First-principles data

HSE06 hybrid DFT predicts that a (11-20)-cut slab of In4NP3 (about 10 Å thick, with Sb for the outermost P) has a calculated smallest direct gap of 1.206 eV.

HISS gives ordered In0.6Al0.4P0.4As0.6(100) (No. 44) (6.2 Å film) a calculated smallest direct gap of 1.542 eV.

HISS predicts that YSiTe3 (No. 162) has a calculated smallest direct gap of 2.013 eV and a hole mass (harmonic mean over directions) of 0.344 m_e.

DFT-LDA gives HgGa4Sb4Te(11-20) (No. 160) (6.5 Å film) a calculated smallest direct gap of 0.552 eV.

DFT-LDA predicts that VSe2H (No. 160) has a calculated smallest direct gap of 1.548 eV.

HISS gives ordered Cd0.8Hg0.2S0.6Te0.4(010) (No. 8) (4.3 Å film) a calculated smallest direct gap of 3.092 eV.

TASK predicts that CsZnI3(110) (No. 12) (8.2 Å film) has a calculated smallest direct gap of 4.882 eV.

HSE06+D3 gives HgGaTeI (P3m1) a calculated smallest direct gap of 1.555 eV and a hole mass (harmonic mean over directions) of 0.358 m_e.

HSE06 hybrid DFT gives SrCaNF (No. 160) a calculated smallest direct gap of 2.921 eV.

BEEF-vdW gives ordered Cd0.8Zn0.2S(100) (No. 44) (8.1 Å film) a calculated smallest direct gap of 1.836 eV.

HSE06 hybrid DFT predicts that a (100)-cut slab of Na3H2I (about 9 Å thick (on the ordered crystal's own axes), with Ag for the outermost Na) has a calculated smallest direct gap of 3.500 eV.

HSE06 hybrid DFT gives Ga2AlAs3(010) (No. 9) (3.5 Å film) a calculated smallest direct gap of 2.844 eV.

HSE06 hybrid DFT gives the (001) surface of Ba2SnTe3 (C2/c) (18.1 Å film) a calculated smallest direct gap of 2.134 eV.

DFT-LDA gives B4P2AsSb(11-20) (No. 160) (8.4 Å film) a calculated smallest direct gap of 0.496 eV.

HSE06@PBE predicts that a sheet of Sn2PtS6 (C2/m) (2 layers) has a calculated smallest direct gap of 2.546 eV.

In the lab, bulk HfO2 (phase not stated) shows a smallest direct gap of 5.9 eV. HSE06 hybrid DFT gives the (110) surface of HfO2 (Pca21) (3.6 Å film) a calculated smallest direct gap of 5.731 eV.

r2SCAN meta-GGA gives the (110) surface of HfWO4 (I41md) (9.6 Å film) (remark: doubtful: the gap is so narrow that the bands may be crossed or inverted) a calculated smallest direct gap of 0.095 eV.

HSE06 hybrid DFT gives AuGaSe2 (I-42m) a calculated smallest direct gap of 2.189 eV.

HSE06 hybrid DFT predicts that Hg2InSe(010) (No. 12) (10.2 Å film) has a calculated smallest direct gap of 0.418 eV.

rev-vdW-DF2 predicts that SrHSBr(11-20) (No. 186) (9.3 Å film) has a calculated smallest direct gap of 3.449 eV.

HSE06 hybrid DFT predicts that ordered AlAs0.25Sb0.75 (No. 156) has a calculated smallest direct gap of 0.941 eV and a hole mass (harmonic mean over directions) of 0.243 m_e.

HSE06 hybrid DFT predicts that ordered Mg0.5Cd0.5Te(010) (No. 8) (4.6 Å film) has a calculated smallest direct gap of 3.189 eV.

HSE06 hybrid DFT gives LiAuS2 (No. 12) a calculated smallest direct gap of 1.831 eV.

HSE06+D3 gives ZrSn2Se6 (No. 148) a calculated smallest direct gap of 1.202 eV.

DFT-LDA predicts that GaBP2(11-20) (No. 156) (3.5 Å film) has a calculated smallest direct gap of 1.523 eV.

DFT-LDA predicts that the (001) surface of AgBO2 (C2/c) (9.5 Å film) has a calculated smallest direct gap of 1.911 eV.

DFT (PBEsol) predicts that ordered Cd0.8Zn0.2Se0.4Te0.6(11-20) (No. 160) (8.8 Å film) has a calculated smallest direct gap of 1.392 eV.

HSE12s predicts that Ba2YO3F(100) (No. 129) (4.3 Å film) has a calculated smallest direct gap of 3.894 eV.

HSE06 hybrid DFT gives the (010) surface of GeSi5 (P21/m) (7.7 Å film, hydrogen-capped) a calculated smallest direct gap of 1.819 eV and a surface energy relative to the bulk and H2 molecules of 0.130 J/m².

HSE06 hybrid DFT predicts that CsAcTe2 (R-3m) has a calculated smallest direct gap of 2.942 eV and a hole mass (harmonic mean over directions) of 0.489 m_e.

DFT-LDA predicts that the (010) surface of Rb2Li2PbO4 (C2/m) (3.4 Å film) has a calculated smallest direct gap of 1.959 eV.

HSEsol predicts that a two-dimensional structure of ordered ZrS1.5Se0.5 (No. 31) (2 layers) has a calculated smallest direct gap of 1.533 eV.